crystal	symmetry	system	functional	remark	result
LaTaNbIr2	I-4m2, tetragonal	iridium-193 Mössbauer spectra	r2SCAN	-	Ir quadrupole splitting -3.27 mm/s; Ir-site Vzz -21.1 ×10²¹ V/m²; iridium electric field gradient (EFG) asymmetry parameter 0.18
barium zincate	P3121, trigonal	interstitial zinc, under the most favorable growth conditions for the defect	r2SCAN with HSE06 band edges	further charges may be stable	formation energy with the Fermi level at midgap 0.79 eV
Heusler Ni2NbSn	-	-	MS2	-	enthalpy of formation -0.2 eV per atom
Cu2AuPS4	I-42m, tetragonal	gold-197 Mössbauer spectra	r2SCAN	-	Au quadrupole splitting 2.15 mm/s; Au-site Vzz 20.3 ×10²¹ V/m²; gold electric field gradient (EFG) asymmetry parameter 0.00
ZnWO4	P2/c	-	r2SCAN	-	W root mean square displacement (1D RMSD) at 298 K 0.060 Å
V2Au3Sb4	P63/mmc	-	r2SCAN	-	Au-site Vzz 17.5 ×10²¹ V/m²; gold electric field gradient (EFG) asymmetry parameter 0.59; size of the Au NMR quadrupolar coupling CQ 231 MHz; frequency of the uppermost Au NQR line 122 MHz
CaIr3B2	P6/mmm, hexagonal	-	r2SCAN	-	Ir-site Vzz 7.02 ×10²¹ V/m²; iridium electric field gradient (EFG) asymmetry parameter 0.39
C2H3K2O5P	P21/c	at 300 K	r2SCAN+rVV10	-	anharmonic phonon linewidth as a percentage of phonon frequency (weighted by heat capacity) 3.8
RbNa2NpI6	R3, rhombohedral	-	r2SCAN+rVV10	-	energy above the convex hull 52 meV atom⁻¹
Ti3SeCl7	P3	-	r2SCAN+U+rVV10	-	Ti root mean square displacement (1D RMSD) at 298 K 0.113 Å; Se root mean square displacement (1D RMSD) at 298 K 0.109 Å; Cl root mean square displacement (1D RMSD) at 298 K 0.126 Å
α-dibismuth trimolybdenum dodecaoxide	-	-	r2SCAN	-	h⁺ polaron eff. mass 4.9 mₑ
Y3IrCu3	C2/m	-	r2SCAN	-	Ir-site Vzz -19.4 ×10²¹ V/m²; iridium electric field gradient (EFG) asymmetry parameter 0.58; size of the Ir NMR quadrupolar coupling CQ 382 MHz; frequency of the uppermost Ir NQR line 202 MHz
FeCo3	Pmma, orthorhombic	-	r2SCAN + SOC	-	m_orb(Fe) for M ∥ a 0.052 μ_B; Fe orbital moment for magnetization along the b axis 0.053 μ_B
ordered Mg0.5Cd0.5O	Cm, monoclinic	antisite cadmium on the magnesium sublattice, Wyck. 2a, frac. coords. 0.26 0 0.76, most defect-favoring growth limit	r2SCAN with HSE06 band edges	-	formation energy with the Fermi level at midgap -0.02 eV
guanidinium tribromocadmate	C2/c, monoclinic	mobile holes (h⁺)	r2SCAN + SOC	-	peak thermoelectric power factor per relaxation time at 900 K 16 ×10¹⁰ W/(m K² s)
Ag2HgHF6	Pc	-	r2SCAN	-	average volume per atom 15 Å^3/atom
V2CuSb3	P-4m2, tetragonal	-	r2SCAN + SOC	-	V orbital magnetic moment (spin quantization axis along c) -0.002 μ_B; m_orb(V) for M ∥ a -0.013 μ_B
1L-HgI2/1L-GeBi2Te4	-	-	r2SCAN+rVV10 with HSE06 band edges	-	ΔEc (HgI2 relative to GeBi2Te4) 0.904 eV
Ba4Mg3In2	C2/m, monoclinic	-	r2SCAN	-	In-site Vzz 11.3 ×10²¹ V/m²; indium electric field gradient (EFG) asymmetry parameter 0.42; size of the In NMR quadrupolar coupling CQ 211 MHz; frequency of the uppermost In NQR line 34.7 MHz
La5Ga2Te	I4/mcm	-	r2SCAN	-	bulk modulus divided by modulus of rigidity 2.07
Ba2AuAl6Si4	R-3m, rhombohedral	gold-197 Mössbauer spectra	r2SCAN	-	Au quadrupole splitting -0.63 mm/s; Au-site Vzz -5.92 ×10²¹ V/m²; gold electric field gradient (EFG) asymmetry parameter 0.00
VNiRhZn	P4mm	-	r2SCAN + SOC	-	MCA constant -0.085 MJ/m³; magnetocrystalline anisotropy (MCA) -0.013 meV per magnetic atom
La8Ir3Au3N	R-3m, rhombohedral	-	r2SCAN	-	size of the Au NMR quadrupolar coupling CQ 96.2 MHz; frequency of the uppermost Au NQR line 54.4 MHz
HgZnS2	Pmn21	-	r2SCAN	-	Hg-site Vzz -6.63 ×10²¹ V/m²; mercury electric field gradient (EFG) asymmetry parameter 0.34; size of the Hg NMR quadrupolar coupling CQ 62.1 MHz; frequency of the uppermost Hg NQR line 31.6 MHz